compound, system, theory, remark, height of the +1/0 charge-state transition level above the valence band maximum of monoclinic HfO2 [eV], height of the 0/-1 charge-state transition level above the valence band maximum of monoclinic HfO2 [eV]
V_O–H pair near the monoclinic HfO2(001)/amorphous SiO2 heterointerface, "0.7 Å from interface 1, on the monoclinic HfO2 side", TASK, one site in one model; a metastable level in HSE06; includes a wider rearrangement of the stack; its rebonding leaves an atom further out short of a bond; the same calculation in HSE06 missed its lab check, 4.43, 4.44